triclinic C$_{16}$H$_{16}$N$_{4}$ (P-1) by r2SCAN+rVV10 => energy above the hull (EAH) 236 meV atom⁻¹, energy of cohesion 4.96 eV atom⁻¹, calculated density 1.35 g/cm^3